Computed values

Cu<sub>3</sub>Au(111)/LaAlO<sub>3</sub>(10−14); r²SCAN+rVV10; equilibrium interfacial distance d<sub>0</sub> 1.99 angstrom
Ta(110)/baddeleyite-type HfO<sub>2</sub>(001); r²SCAN+rVV10; equilibrium interfacial distance d<sub>0</sub> 1.43 angstrom
Ta(110)/rutile-type TiO<sub>2</sub>(110); r²SCAN+rVV10; equilibrium interfacial distance d<sub>0</sub> 1.32 angstrom
Ag(001)/ZnTiO<sub>3</sub>(0001); r²SCAN+rVV10; equilibrium interfacial distance d<sub>0</sub> 1.85 angstrom
Sn(100)/ZnF<sub>2</sub>(110); r²SCAN+rVV10; equilibrium interfacial distance d<sub>0</sub> 2.28 angstrom
Pt(111)/α-cristobalite-type SiO<sub>2</sub>(001); r²SCAN+rVV10; equilibrium interfacial distance d<sub>0</sub> 1.66 angstrom
Ni(001)/CaO(001); r²SCAN+rVV10; equilibrium interfacial distance d<sub>0</sub> 2.35 angstrom
Ni(111) on LaOCl(001) (matlockite structure); r²SCAN+rVV10; equilibrium interfacial distance d<sub>0</sub> 2.18 angstrom
Ga(010)/rock salt-type TaN(110); r²SCAN+rVV10; equilibrium interfacial distance d<sub>0</sub> 2.10 angstrom
Ir(111)/β-gallia-type Al<sub>2</sub>O<sub>3</sub>(100); r²SCAN+rVV10; equilibrium interfacial distance d<sub>0</sub> 2.55 angstrom
Tl(0001)/brookite-type TiO<sub>2</sub>(001); r²SCAN+rVV10; equilibrium interfacial distance d<sub>0</sub> 2.38 angstrom
Ru(0001)/Al<sub>2</sub>SiO<sub>5</sub>(101); r²SCAN+rVV10; equilibrium interfacial distance d<sub>0</sub> 1.81 angstrom
Pt(001)/WO<sub>3</sub>(001); r²SCAN+rVV10; equilibrium interfacial distance d<sub>0</sub> 1.43 angstrom
Au(111)/Al-terminated LiAlO<sub>2</sub>(101); r²SCAN+rVV10; equilibrium interfacial distance d<sub>0</sub> 1.82 angstrom
Hf(0001)/LiCl(001); r²SCAN+rVV10; equilibrium interfacial distance d<sub>0</sub> 1.97 angstrom
W(110)/ThO<sub>2</sub>(110); r²SCAN+rVV10; equilibrium interfacial distance d<sub>0</sub> 2.19 angstrom
Sb(0001) on CeO2(110) (fluorite structure); r²SCAN+rVV10; equilibrium interfacial distance d<sub>0</sub> 3.10 angstrom
Co(0001)/Sr-terminated SrHfO<sub>3</sub>(101); r²SCAN+rVV10; equilibrium interfacial distance d<sub>0</sub> 2.52 angstrom
TiN(001) on NaTaO3(120) (orthorhombic perovskite structure); r²SCAN+rVV10; equilibrium interfacial distance d<sub>0</sub> 2.06 angstrom
Sr(001)/CaF<sub>2</sub>(110); r²SCAN+rVV10; equilibrium interfacial distance d<sub>0</sub> 2.13 angstrom
RuAl(110)/KCl(110); r²SCAN+rVV10; equilibrium interfacial distance d<sub>0</sub> 2.72 angstrom
Ni(001) on ZrO2(101) (tetragonal zirconia structure); r²SCAN+rVV10; equilibrium interfacial distance d<sub>0</sub> 1.56 angstrom
W(110)/Ta<sub>2</sub>O<sub>5</sub>(111); r²SCAN+rVV10; equilibrium interfacial distance d<sub>0</sub> 1.43 angstrom
Ag(111)/Al<sub>2</sub>SiO<sub>5</sub>(101); r²SCAN+rVV10; equilibrium interfacial distance d<sub>0</sub> 2.04 angstrom